DFT results

At the DFT-r2SCAN level, Ni10Ge2AsO16 [R-3m] shows a D_calc of 6.17 g/cm3, an atomisation energy per atom of 4.85 eV per atom and a DOS at the Fermi level of 0.348 per eV per atom. At the r2SCAN+rVV10 level, Tl4BaTe3 [I4/mcm] shows a D_calc of 7.99 g/cm3, a ΔE vs. competing phases of 19 meV/atom and an atomisation energy per atom of 3.16 eV per atom. According to DFT-r2SCAN, Be4SiC3 [P-4m2] has a D_calc of 2.73 g/cm3, a ΔE vs. competing phases of 34 meV/atom and an atomisation energy per atom of 5.60 eV per atom. According to DFT-r2SCAN, LaGe3Sb3Se9S3 [R3c] has a D_calc of 5.07 g/cm3, a ΔE vs. competing phases of 52 meV/atom and an atomisation energy per atom of 3.45 eV per atom. At the DFT-r2SCAN level, Cu5AgBe3B [P4mm] shows a D_calc of 7.43 g/cm3, an atomisation energy per atom of 3.87 eV per atom and a DOS at the Fermi level of 0.25 per eV per atom. At the r2SCAN+rVV10 level, TlHg3Cd3SnAs3Se12 [R3] shows a D_calc of 6.06 g/cm3 and a ΔE vs. competing phases of 28 meV/atom. At the DFT-PBEsol level, TiAu3 [I4/mmm] shows a D_calc of 16.01 g/cm3, a ΔE vs. competing phases of 61 meV/atom and a DOS at the Fermi level of 0.75 per eV per atom. According to DFT-r2SCAN, Nb2O3N [Imm2] has a D_calc of 5.41 g/cm3, a ΔE vs. competing phases of 100 meV/atom, an atomisation energy per atom of 6.67 eV per atom and a DOS at the Fermi level of 0.25 per eV per atom. According to DFT-r2SCAN, BaPbMnReO6 [Imm2] has a D_calc of 8.30 g/cm3 and an atomisation energy per atom of 5.32 eV per atom. According to r2SCAN+U, CoAl2BO6 [Pnma] has a D_calc of 4.23 g/cm3 and a ΔE vs. competing phases of 45 meV/atom. According to DFT-r2SCAN, La6Ir2O [P2_1/c] has a D_calc of 8.21 g/cm3, a ΔE vs. competing phases of 30 meV/atom, an atomisation energy per atom of 5.65 eV per atom and a DOS at the Fermi level of 0.74 per eV per atom. According to DFT-r2SCAN, K3GaAl8 [I-4m2] has a D_calc of 2.20 g/cm3, a ΔE vs. competing phases of -1 meV/atom, an atomisation energy per atom of 2.89 eV per atom and a DOS at the Fermi level of 0.05 per eV per atom. At the DFT-r2SCAN level, Nb6C5H [C2/m] shows a D_calc of 7.64 g/cm3, a ΔE vs. competing phases of 8 meV/atom, an atomisation energy per atom of 7.23 eV per atom and a DOS at the Fermi level of 0.35 per eV per atom. According to DFT-r2SCAN, SrTc2Ge2 [Imma] has a D_calc of 7.18 g/cm3, a ΔE vs. competing phases of 9 meV/atom, an atomisation energy per atom of 4.79 eV per atom and a DOS at the Fermi level of 0.44 per eV per atom. At the DFT-r2SCAN level, GaSiPN4 [R-3] shows a D_calc of 4.07 g/cm3, a ΔE vs. competing phases of -56 meV/atom and an atomisation energy per atom of 5.12 eV per atom. According to r2SCAN+rVV10, Be3Te5 [P4_2/nnm] has a D_calc of 5.16 g/cm3 and an atomisation energy per atom of 3.32 eV per atom. At the DFT-r2SCAN level, Ra2ZrSi2O8 [P-3] shows a D_calc of 5.29 g/cm3, a ΔE vs. competing phases of 44 meV/atom and an atomisation energy per atom of 6.37 eV per atom. According to r2SCAN+U, Ni17O4(AsO6)2(AsO4)4 [P2/m] has a D_calc of 5.76 g/cm3 and a ΔE vs. competing phases of -7 meV/atom. At the DFT-PBEsol level, Pr2MgSn4 [Pnma] shows a D_calc of 6.92 g/cm3 and a DOS at the Fermi level of 0.35 per eV per atom. According to DFT-r2SCAN, FeB4 [Pnnm] has a D_calc of 4.63 g/cm3, a ΔE vs. competing phases of 14 meV/atom, an atomisation energy per atom of 5.98 eV per atom and a DOS at the Fermi level of 0.29 per eV per atom. According to r2SCAN+rVV10, Na2CdGeSe4 [I-4] has a D_calc of 4.10 g/cm3, a ΔE vs. competing phases of 27 meV/atom and an atomisation energy per atom of 3.13 eV per atom. At the DFT-r2SCAN level, CaMg4HgSi [P4/mmm] shows a D_calc of 3.91 g/cm3, a ΔE vs. competing phases of 171 meV/atom, an atomisation energy per atom of 2.16 eV per atom and a DOS at the Fermi level of 0.39 per eV per atom. According to DFT-r2SCAN, Tb4Fe2O9 [P2_1/c] has a D_calc of 6.94 g/cm3 and a ΔE vs. competing phases of 47 meV/atom. At the DFT-r2SCAN level, YScSe2 [R3m] shows a D_calc of 5.43 g/cm3, a ΔE vs. competing phases of 11 meV/atom, an atomisation energy per atom of 5.21 eV per atom and a DOS at the Fermi level of 0.25 per eV per atom.